Computed values

Q: What does rev-vdW-DF2 give for SiCl2F2 adsorbed on Si-terminated PtSi(011) (axes b < a < c)?
A: The vibrational zero-point energy change accompanying adsorption is 0.02 eV, the sum of net atomic Bader charges over the adsorbate is -0.05 e, the change in work function due to adsorption of one adsorbate per 1.58 nm² is 0.04 eV and the highest adsorbate normal-mode frequency (harmonic approximation) is 941 cm-1.

Q: What does rev-vdW-DF2 give for SiI3OH adsorbate on Mo5Si3(110), Si-terminated?
A: The vibrational zero-point energy change accompanying adsorption is 0 eV, the sum of net atomic Bader charges over the adsorbate is -0.02 e, the change in work function due to adsorption of one adsorbate per 1.01 nm² is -0.57 eV and the highest adsorbate normal-mode frequency (harmonic approximation) is 3204 cm-1.

Q: What does rev-vdW-DF2 give for the surface ring cyclo[C(CH2CH3)(SiCl3)CHCHCHCH] on Si-terminated IrSi(011) (in the setting with b < a < c)?
A: The vibrational zero-point energy change accompanying adsorption is 0 eV, the sum of net atomic Bader charges over the adsorbate is -1.14 e, the change in work function due to adsorption of one adsorbate per 1.57 nm² is -0.07 eV and the highest adsorbate normal-mode frequency (harmonic approximation) is 3058 cm-1.

Task: estimate the rev-vdW-DF2 result for Al(CH3CH(CH2)CH3)2(dmap) adsorbed on Al/Ni-terminated NiAl(110) (dmap: 1-dimethylamino-2-propoxide).
Answer: vibrational zero-point energy change accompanying adsorption -0.02 eV, sum of net atomic Bader charges over the adsorbate -0.35 e, change in work function due to adsorption of one adsorbate per 1.64 nm² -0.82 eV and highest adsorbate normal-mode frequency (harmonic approximation) 3027 cm-1

Task: estimate the rev-vdW-DF2 result for CHCF adsorbed on Ir(111).
Answer: vibrational zero-point energy change accompanying adsorption 0.07 eV, sum of net atomic Bader charges over the adsorbate -0.35 e, change in work function due to adsorption of one adsorbate per 1.03 nm² -0.17 eV and highest adsorbate normal-mode frequency (harmonic approximation) 3049 cm-1

Q: What does rev-vdW-DF2 give for SiCl3CH3 on Ru(0001)?
A: The vibrational zero-point energy change accompanying adsorption is 0 eV, the sum of net atomic Bader charges over the adsorbate is 0.00 e, the change in work function due to adsorption of one adsorbate per 1.02 nm² is -0.94 eV and the highest adsorbate normal-mode frequency (harmonic approximation) is 3034 cm-1.

Q: What does rev-vdW-DF2 give for Ru(chd)(CO)3 adsorbed on Ru/Si-terminated CsCl-type RuSi(110) (chd: 1,3-cyclohexadiene)?
A: The vibrational zero-point energy change accompanying adsorption is -0.05 eV, the sum of net atomic Bader charges over the adsorbate is 0.02 e, the change in work function due to adsorption of one adsorbate per 1.7 nm² is 0.07 eV and the highest adsorbate normal-mode frequency (harmonic approximation) is 3090 cm-1.

Task: estimate the rev-vdW-DF2 result for HCHO adsorbed on Co/Si-terminated CoSi2(110).
Answer: vibrational zero-point energy change accompanying adsorption 0.1 eV, sum of net atomic Bader charges over the adsorbate -1.37 e, change in work function due to adsorption of one adsorbate per 1.21 nm² -0.07 eV and highest adsorbate normal-mode frequency (harmonic approximation) 2955 cm-1

Task: estimate the rev-vdW-DF2 result for N2O on W(110) (remark: some starts fell apart, so it may be short-lived).
Answer: vibrational zero-point energy change accompanying adsorption 0.01 eV, sum of net atomic Bader charges over the adsorbate -0.24 e, change in work function due to adsorption of one adsorbate per 1.14 nm² -0.12 eV and highest adsorbate normal-mode frequency (harmonic approximation) 2268 cm-1

Q: What does rev-vdW-DF2 give for MoF3 on Mo(321) (remark: some starts fell apart, so it may be short-lived)?
A: The vibrational zero-point energy change accompanying adsorption is 0.02 eV, the sum of net atomic Bader charges over the adsorbate is -1.23 e, the change in work function due to adsorption of one adsorbate per 1.11 nm² is 0.36 eV and the highest adsorbate normal-mode frequency (harmonic approximation) is 471 cm-1.

Q: What does rev-vdW-DF2 give for Al(C2H5)2Cp adsorbed on Al/Rh-terminated RhAl(110)?
A: The vibrational zero-point energy change accompanying adsorption is -0.01 eV, the sum of net atomic Bader charges over the adsorbate is -0.07 e, the change in work function due to adsorption of one adsorbate per 1.77 nm² is -0.64 eV and the highest adsorbate normal-mode frequency (harmonic approximation) is 3088 cm-1.

Q: What does rev-vdW-DF2 give for AlH2(acac) adsorbed on Al-terminated θ-CuAl2(001) (acac: acetylacetonate) (remark: the surface itself rearranges)?
A: The vibrational zero-point energy change accompanying adsorption is 0 eV, the sum of net atomic Bader charges over the adsorbate is -1.82 e, the change in work function due to adsorption of one adsorbate per 1.46 nm² is -0.40 eV and the highest adsorbate normal-mode frequency (harmonic approximation) is 3068 cm-1.

Q: What does rev-vdW-DF2 give for SiCl2I2 adsorbed on Si-terminated Mo3Si(110)?
A: The vibrational zero-point energy change accompanying adsorption is 0 eV, the sum of net atomic Bader charges over the adsorbate is -0.71 e, the change in work function due to adsorption of one adsorbate per 1.35 nm² is 0.28 eV and the highest adsorbate normal-mode frequency (harmonic approximation) is 503 cm-1.

Task: estimate the rev-vdW-DF2 result for Ti(CH3)2Cp2 adsorbed on Al-terminated Al3Ti(110) (remark: some starts fell apart, so it may be short-lived).
Answer: vibrational zero-point energy change accompanying adsorption 0.02 eV, sum of net atomic Bader charges over the adsorbate -0.08 e, change in work function due to adsorption of one adsorbate per 1.87 nm² -0.55 eV and highest adsorbate normal-mode frequency (harmonic approximation) 3163 cm-1

Q: What does rev-vdW-DF2 give for SiCl3CH3 adsorbed on Si-terminated TiSi(210) (axes b < c < a)?
A: The vibrational zero-point energy change accompanying adsorption is 0.01 eV, the sum of net atomic Bader charges over the adsorbate is -0.08 e, the change in work function due to adsorption of one adsorbate per 0.97 nm² is -0.52 eV and the highest adsorbate normal-mode frequency (harmonic approximation) is 3036 cm-1.

Task: estimate the rev-vdW-DF2 result for SiCl3CH3/HfSi(210) (Si termination, lattice parameters b < c < a).
Answer: vibrational zero-point energy change accompanying adsorption 0.01 eV, sum of net atomic Bader charges over the adsorbate -0.10 e, change in work function due to adsorption of one adsorbate per 1.07 nm² -0.56 eV and highest adsorbate normal-mode frequency (harmonic approximation) 3036 cm-1